Relaxed structures from a DFT study of Cu on Si's site at the C core of the 90° Shockley partial in SiC (F-43m)

They can include metastable forms and reference structures, such as a clean host or a free molecule. Learned potentials proposed many of the starting structures, and made any amorphous part.

The defect in the perfect supercell (C288CuSi287, charge +1, net moment 2 μB), relaxed in r2SCAN:
576
Lattice="16.0065 -15.0911 0 16.0065 15.0911 0 0 0 12.3218" pbc="T T T"
C 16.008 -13.206 0
Si 17.787 -12.576 0
C 12.449 -10.692 0
C 17.785 -10.691 0
Si 14.228 -10.062 0
Si 19.563 -10.062 0.001
C 8.893 -8.177 0
C 14.227 -8.176 0
C 19.561 -8.175 0.001
Si 10.671 -7.548 0
Si 16.005 -7.547 0
Si 21.337 -7.546 0.004
C 10.671 -5.661 0
C 16.004 -5.661 0
C 21.326 -5.66 0.006
Si 7.116 -5.032 0
Si 12.449 -5.032 0
Si 17.781 -5.031 0.001
Si 23.107 -5.025 0.018
C 7.115 -3.145 0
C 12.449 -3.145 0
C 17.783 -3.145 0
C 23.111 -3.142 0.005
C 28.465 -3.142 0.004
Si 3.561 -2.516 0
Si 8.893 -2.517 0
Si 14.227 -2.517 0
Si 19.559 -2.515 0.001
Si 24.883 -2.526 0.025
C 3.559 -0.629 0
C 8.893 -0.63 0
C 14.227 -0.63 0
C 19.562 -0.629 0
C 24.898 -0.625 0.001
C 30.239 -0.629 0.001
Si 0.006 0.001 0.001
Si 5.338 -0.002 0
Si 10.671 -0.003 0
Si 16.005 -0.001 0
Si 21.338 0.001 0.001
Si 26.68 -0.003 0.004
C 5.336 1.886 0
C 10.671 1.886 0
C 16.006 1.886 0
C 21.341 1.885 0
C 26.678 1.883 0
Si 7.114 2.512 0.001
Si 12.45 2.512 0
Si 17.784 2.515 0
Si 23.118 2.514 0
Si 28.458 2.514 0.001
C 7.114 4.401 0
C 12.451 4.401 0
C 17.785 4.401 0
C 23.121 4.399 -0.001
Si 8.892 5.024 0.001
Si 14.23 5.029 0
Si 19.564 5.03 0
Si 24.899 5.028 0
C 8.892 6.916 0.001
C 14.229 6.917 -0.001
C 19.564 6.916 0
Si 16.011 7.545 0
Si 21.343 7.544 0
C 16.012 9.432 0
C 21.344 9.431 0
Si 12.474 10.066 -0.001
Si 17.791 10.06 0
C 17.788 11.947 0
Si 14.241 12.578 0.002
C 10.728 9.412 0.096
Si 15.119 -12.576 1.541
C 15.117 -10.691 1.54
C 20.453 -10.69 1.54
Si 11.561 -10.062 1.54
Si 16.895 -10.062 1.541
C 11.56 -8.177 1.54
C 16.894 -8.176 1.54
C 22.231 -8.174 1.54
Si 8.004 -7.547 1.54
Si 13.338 -7.547 1.54
Si 18.671 -7.547 1.542
C 8.004 -5.661 1.54
C 13.338 -5.661 1.54
C 18.668 -5.66 1.542
C 24.005 -5.659 1.545
Si 9.782 -5.032 1.54
Si 15.115 -5.031 1.541
Si 20.442 -5.029 1.548
C 4.448 -3.145 1.54
C 9.782 -3.145 1.54
C 15.116 -3.145 1.54
C 20.447 -3.144 1.543
C 25.788 -3.142 1.548
Si 6.227 -2.517 1.54
Si 11.56 -2.517 1.54
Si 16.893 -2.516 1.541
Si 22.221 -2.512 1.547
Si 27.57 -2.514 1.543
C 0.892 -0.629 1.541
C 6.226 -0.63 1.54
C 11.56 -0.63 1.54
C 16.894 -0.629 1.54
C 22.228 -0.629 1.542
C 27.568 -0.631 1.541
Si 2.671 0 1.541
Si 8.004 -0.002 1.54
Si 13.338 -0.002 1.54
Si 18.671 0 1.54
Si 24.003 0 1.549
Si 29.349 0 1.541
C 2.669 1.886 1.54
C 8.004 1.886 1.54
C 13.339 1.886 1.54
C 18.673 1.886 1.54
C 24.01 1.885 1.539
C 29.346 1.885 1.54
Si 4.447 2.514 1.541
Si 9.782 2.512 1.541
Si 15.117 2.514 1.54
Si 20.451 2.515 1.54
Si 25.788 2.514 1.542
C 9.782 4.401 1.541
C 15.118 4.401 1.54
C 20.453 4.4 1.54
C 25.788 4.399 1.54
Si 6.223 5.029 1.541
Si 11.56 5.023 1.539
Si 16.897 5.029 1.54
Si 22.231 5.029 1.54
C 11.564 6.917 1.544
C 16.897 6.916 1.54
C 22.232 6.915 1.54
Si 8 7.545 1.543
Si 13.345 7.545 1.54
Si 18.677 7.545 1.54
C 13.352 9.431 1.548
C 18.677 9.431 1.54
Si 15.131 10.062 1.542
Si 20.456 10.06 1.54
C 15.123 11.947 1.542
Si 16.902 12.577 1.541
Si 25.776 -5.024 1.556
C 16.007 -13.206 3.08
Si 17.786 -12.577 3.081
C 12.45 -10.691 3.08
C 17.785 -10.69 3.08
Si 14.228 -10.062 3.081
Si 19.563 -10.062 3.081
C 8.893 -8.177 3.08
C 14.227 -8.176 3.081
C 19.562 -8.175 3.081
Si 10.671 -7.547 3.08
Si 16.005 -7.547 3.081
Si 21.339 -7.546 3.082
C 10.671 -5.661 3.08
C 16.004 -5.66 3.081
C 21.338 -5.659 3.082
Si 7.116 -5.032 3.08
Si 12.449 -5.032 3.08
Si 17.779 -5.03 3.082
Si 23.113 -5.03 3.085
C 7.115 -3.146 3.08
C 12.449 -3.145 3.08
C 17.782 -3.144 3.081
C 23.117 -3.143 3.082
C 28.457 -3.145 3.08
Si 3.561 -2.516 3.081
Si 8.893 -2.517 3.08
Si 14.226 -2.516 3.081
Si 19.557 -2.514 3.082
Si 24.894 -2.512 3.087
C 3.559 -0.63 3.081
C 8.893 -0.63 3.081
C 14.227 -0.629 3.081
C 19.561 -0.628 3.081
C 24.898 -0.628 3.082
C 30.236 -0.63 3.08
Si 0.003 0 3.081
Si 5.337 -0.001 3.081
Si 10.671 -0.002 3.081
Si 16.005 -0.001 3.08
Si 21.337 0.002 3.082
Si 26.678 0.001 3.082
C 5.336 1.886 3.081
C 10.671 1.886 3.081
C 16.006 1.886 3.08
C 21.341 1.886 3.08
C 26.678 1.885 3.08
Si 7.114 2.513 3.081
Si 12.449 2.512 3.08
Si 17.784 2.515 3.08
Si 23.118 2.515 3.082
Si 28.457 2.515 3.081
C 7.114 4.401 3.08
C 12.45 4.402 3.081
C 17.785 4.401 3.08
C 23.121 4.4 3.08
Si 8.892 5.028 3.081
Si 14.23 5.029 3.08
Si 19.564 5.03 3.08
Si 24.899 5.029 3.08
C 8.892 6.917 3.08
C 14.23 6.916 3.081
C 19.565 6.916 3.08
Si 10.669 7.545 3.083
Si 16.011 7.545 3.08
Si 21.343 7.544 3.08
C 10.673 9.431 3.091
C 16.012 9.431 3.082
C 21.344 9.43 3.08
Si 12.453 10.061 3.081
Si 17.791 10.061 3.081
C 17.788 11.946 3.081
Si 14.232 12.576 3.081
Si 15.119 -12.576 4.621
C 15.117 -10.691 4.621
C 20.453 -10.69 4.621
Si 11.561 -10.062 4.62
Si 16.895 -10.062 4.621
C 11.56 -8.176 4.621
C 16.895 -8.175 4.621
C 22.231 -8.175 4.621
Si 8.004 -7.547 4.62
Si 13.338 -7.547 4.621
Si 18.672 -7.546 4.621
C 8.004 -5.661 4.62
C 13.337 -5.661 4.621
C 18.671 -5.66 4.621
C 24.007 -5.659 4.621
Si 9.782 -5.032 4.621
Si 15.114 -5.031 4.621
Si 20.447 -5.03 4.621
Si 25.782 -5.027 4.621
C 4.449 -3.145 4.62
C 9.782 -3.145 4.621
C 15.115 -3.145 4.621
C 20.449 -3.144 4.621
C 25.787 -3.143 4.621
Si 6.227 -2.517 4.621
Si 11.56 -2.517 4.621
Si 16.892 -2.515 4.621
Si 22.225 -2.513 4.621
Si 27.568 -2.515 4.621
C 0.891 -0.63 4.62
C 6.226 -0.63 4.621
C 11.56 -0.63 4.621
C 16.894 -0.629 4.621
C 22.229 -0.628 4.621
C 27.567 -0.63 4.62
Si 2.67 -0.001 4.621
Si 8.004 -0.002 4.621
Si 13.338 -0.002 4.621
Si 18.671 0.001 4.621
Si 24.006 0.002 4.621
Si 29.347 0 4.62
C 2.669 1.886 4.621
C 8.004 1.886 4.621
C 13.339 1.887 4.621
C 18.673 1.886 4.621
C 24.009 1.886 4.62
C 29.346 1.885 4.62
Si 4.447 2.514 4.621
Si 9.782 2.513 4.621
Si 15.118 2.514 4.621
Si 20.45 2.516 4.62
Si 25.788 2.515 4.62
C 9.782 4.401 4.621
C 15.118 4.401 4.62
C 20.453 4.401 4.62
C 25.788 4.4 4.62
Si 6.224 5.029 4.621
Si 11.56 5.028 4.62
Si 16.897 5.029 4.62
Si 22.231 5.029 4.62
C 11.562 6.916 4.62
C 16.898 6.916 4.62
C 22.232 6.915 4.62
Si 8.001 7.545 4.621
Si 13.341 7.545 4.62
Si 18.677 7.545 4.62
C 13.342 9.431 4.62
C 18.678 9.431 4.62
Si 15.123 10.061 4.62
Si 20.457 10.06 4.62
C 15.119 11.946 4.62
Si 16.9 12.576 4.62
C 16.007 -13.206 6.161
Si 17.786 -12.577 6.161
C 12.45 -10.691 6.161
C 17.785 -10.69 6.161
Si 14.228 -10.062 6.161
Si 19.563 -10.062 6.161
C 8.893 -8.177 6.161
C 14.227 -8.176 6.161
C 19.563 -8.175 6.161
Si 10.671 -7.547 6.161
Si 16.005 -7.547 6.161
Si 21.339 -7.546 6.16
C 10.671 -5.661 6.161
C 16.004 -5.66 6.161
C 21.338 -5.659 6.16
Si 7.116 -5.032 6.161
Si 12.449 -5.032 6.161
Si 17.779 -5.03 6.16
Si 23.113 -5.03 6.157
C 7.116 -3.145 6.161
C 12.449 -3.145 6.161
C 17.782 -3.144 6.161
C 23.118 -3.143 6.16
C 28.457 -3.145 6.16
Si 3.561 -2.516 6.16
Si 8.893 -2.517 6.161
Si 14.226 -2.516 6.161
Si 19.557 -2.514 6.16
Si 24.894 -2.512 6.155
C 3.559 -0.629 6.161
C 8.893 -0.63 6.161
C 14.227 -0.629 6.161
C 19.561 -0.628 6.161
C 24.898 -0.629 6.159
C 30.236 -0.63 6.16
Si 0.003 0 6.16
Si 5.337 -0.001 6.161
Si 10.671 -0.002 6.161
Si 16.005 0 6.161
Si 21.337 0.002 6.159
Si 26.678 0.001 6.159
C 5.337 1.886 6.161
C 10.671 1.886 6.161
C 16.006 1.886 6.161
C 21.341 1.886 6.161
C 26.678 1.884 6.16
Si 7.114 2.513 6.161
Si 12.45 2.512 6.161
Si 17.784 2.515 6.161
Si 23.118 2.515 6.159
Si 28.457 2.515 6.16
C 7.114 4.401 6.161
C 12.451 4.401 6.16
C 17.785 4.401 6.161
C 23.121 4.4 6.161
Si 8.892 5.028 6.16
Si 14.23 5.029 6.16
Si 19.564 5.03 6.161
Si 24.899 5.029 6.16
C 8.893 6.917 6.161
C 14.23 6.916 6.159
C 19.565 6.916 6.161
Si 10.67 7.544 6.158
Si 16.011 7.545 6.16
Si 21.343 7.544 6.161
C 10.673 9.431 6.151
C 16.012 9.431 6.158
C 21.344 9.43 6.161
Si 12.453 10.061 6.159
Si 17.792 10.061 6.16
C 17.788 11.947 6.16
Si 14.232 12.576 6.16
Si 15.119 -12.576 7.7
C 15.117 -10.691 7.701
C 20.453 -10.69 7.701
Si 11.561 -10.062 7.7
Si 16.896 -10.062 7.701
C 11.56 -8.177 7.701
C 16.895 -8.175 7.701
C 22.231 -8.174 7.701
Si 8.004 -7.547 7.701
Si 13.338 -7.547 7.701
Si 18.671 -7.546 7.7
C 8.004 -5.661 7.701
C 13.338 -5.661 7.701
C 18.669 -5.66 7.7
C 24.006 -5.659 7.697
Si 9.782 -5.032 7.701
Si 15.115 -5.031 7.701
Si 20.442 -5.029 7.694
Si 25.777 -5.026 7.686
C 4.449 -3.145 7.701
C 9.782 -3.145 7.701
C 15.116 -3.145 7.702
C 20.448 -3.143 7.699
C 25.788 -3.143 7.694
Si 6.227 -2.517 7.701
Si 11.56 -2.517 7.701
Si 16.893 -2.515 7.701
Si 22.221 -2.512 7.695
Si 27.57 -2.514 7.698
C 0.892 -0.629 7.7
C 6.226 -0.63 7.701
C 11.56 -0.63 7.701
C 16.895 -0.629 7.701
C 22.228 -0.629 7.7
C 27.568 -0.631 7.7
Si 2.671 0 7.7
Si 8.004 -0.002 7.701
Si 13.338 -0.002 7.701
Si 18.671 0 7.701
Si 24.003 -0.001 7.693
Si 29.349 0 7.7
C 2.669 1.886 7.701
C 8.004 1.886 7.701
C 13.339 1.886 7.701
C 18.674 1.886 7.701
C 24.01 1.884 7.702
C 29.346 1.885 7.701
Si 4.447 2.514 7.701
Si 9.782 2.511 7.701
Si 15.117 2.514 7.701
Si 20.451 2.515 7.701
Si 25.788 2.514 7.699
C 9.782 4.401 7.701
C 15.118 4.401 7.701
C 20.453 4.401 7.701
C 25.788 4.399 7.701
Si 6.224 5.029 7.7
Si 11.561 5.022 7.702
Si 16.897 5.03 7.701
Si 22.231 5.029 7.701
C 11.565 6.915 7.696
C 16.897 6.916 7.7
C 22.232 6.915 7.701
Si 8 7.545 7.698
Si 13.345 7.545 7.7
Si 18.677 7.545 7.701
C 13.353 9.431 7.693
C 18.677 9.431 7.7
Si 15.131 10.062 7.698
Si 20.456 10.06 7.701
C 15.123 11.947 7.699
Si 16.902 12.577 7.7
C 10.729 9.409 9.146
C 16.008 -13.205 9.241
Si 17.787 -12.576 9.241
C 12.449 -10.692 9.241
C 17.785 -10.69 9.241
Si 14.229 -10.062 9.241
Si 19.563 -10.062 9.241
C 8.893 -8.177 9.241
C 14.227 -8.176 9.241
C 19.561 -8.175 9.241
Si 10.671 -7.547 9.241
Si 16.005 -7.547 9.241
Si 21.338 -7.546 9.238
C 10.671 -5.661 9.241
C 16.005 -5.66 9.242
C 21.327 -5.66 9.236
Si 7.116 -5.032 9.241
Si 12.449 -5.032 9.241
Si 17.781 -5.031 9.241
Si 23.107 -5.025 9.223
C 7.115 -3.145 9.241
C 12.449 -3.145 9.242
C 17.783 -3.145 9.242
C 23.112 -3.142 9.237
C 28.465 -3.143 9.237
Si 3.561 -2.516 9.241
Si 8.893 -2.517 9.241
Si 14.227 -2.516 9.242
Si 19.559 -2.515 9.241
Si 24.883 -2.527 9.217
C 3.559 -0.629 9.241
C 8.893 -0.63 9.241
C 14.227 -0.63 9.242
C 19.562 -0.629 9.241
C 24.899 -0.626 9.242
C 30.239 -0.629 9.24
Si 0.006 0.001 9.24
Si 5.338 -0.002 9.241
Si 10.671 -0.002 9.242
Si 16.005 -0.001 9.242
Si 21.338 0.001 9.241
Si 26.68 -0.003 9.237
C 5.336 1.886 9.241
C 10.671 1.886 9.242
C 16.006 1.886 9.241
C 21.341 1.885 9.241
C 26.678 1.883 9.241
Si 7.114 2.512 9.241
Si 12.45 2.512 9.241
Si 17.784 2.515 9.241
Si 23.118 2.514 9.241
Si 28.458 2.514 9.24
C 7.114 4.401 9.241
C 12.451 4.401 9.241
C 17.785 4.401 9.241
C 23.121 4.399 9.241
Si 8.892 5.024 9.24
Si 14.23 5.029 9.241
Si 19.564 5.03 9.241
Si 24.899 5.028 9.241
C 8.892 6.916 9.24
C 14.229 6.917 9.241
C 19.564 6.916 9.241
Si 10.669 7.53 9.246
Si 16.011 7.545 9.241
Si 21.343 7.545 9.241
C 16.012 9.432 9.24
C 21.344 9.431 9.241
Si 12.473 10.065 9.241
Si 17.791 10.061 9.241
C 17.788 11.947 9.241
Si 14.241 12.578 9.239
Si 15.121 -12.577 10.781
C 15.117 -10.691 10.781
C 20.452 -10.689 10.782
Si 11.561 -10.063 10.781
Si 16.896 -10.062 10.782
C 11.56 -8.177 10.781
C 16.895 -8.176 10.782
C 22.225 -8.175 10.782
Si 8.004 -7.547 10.781
Si 13.338 -7.547 10.782
Si 18.672 -7.547 10.782
C 8.004 -5.661 10.781
C 13.338 -5.661 10.782
C 18.671 -5.66 10.782
C 23.895 -5.68 10.782
Si 9.782 -5.032 10.781
Si 15.115 -5.032 10.782
Si 20.446 -5.03 10.782
Cu 25.787 -5.049 10.782
C 4.449 -3.145 10.781
C 9.782 -3.145 10.782
C 15.116 -3.145 10.782
C 20.45 -3.145 10.782
C 25.788 -3.04 10.784
Si 6.227 -2.517 10.781
Si 11.56 -2.517 10.782
Si 16.893 -2.516 10.782
Si 22.224 -2.514 10.782
Si 27.597 -2.527 10.781
C 0.892 -0.629 10.781
C 6.226 -0.629 10.782
C 11.56 -0.63 10.782
C 16.895 -0.629 10.782
C 22.229 -0.631 10.782
C 27.568 -0.626 10.781
Si 2.672 0 10.781
Si 8.004 -0.002 10.782
Si 13.339 -0.002 10.782
Si 18.672 0 10.782
Si 24.004 -0.003 10.782
Si 29.358 -0.001 10.781
C 2.669 1.886 10.782
C 8.004 1.886 10.782
C 13.339 1.886 10.782
C 18.674 1.886 10.781
C 24.01 1.883 10.781
C 29.345 1.884 10.781
Si 4.448 2.513 10.782
Si 9.782 2.512 10.782
Si 15.118 2.514 10.782
Si 20.451 2.515 10.781
Si 25.788 2.512 10.781
C 9.782 4.403 10.782
C 15.118 4.401 10.781
C 20.453 4.4 10.781
C 25.788 4.398 10.781
Si 6.225 5.023 10.782
Si 11.563 5.024 10.781
Si 16.897 5.03 10.781
Si 22.231 5.029 10.781
C 11.563 6.916 10.781
C 16.897 6.916 10.781
C 22.232 6.915 10.781
Si 8.009 7.53 10.781
Si 13.345 7.545 10.781
Si 18.677 7.545 10.781
C 13.348 9.432 10.781
C 18.677 9.431 10.781
Si 15.129 10.061 10.781
Si 20.456 10.06 10.781
C 15.122 11.947 10.781
Si 16.903 12.576 10.781
Si 10.668 7.531 12.315
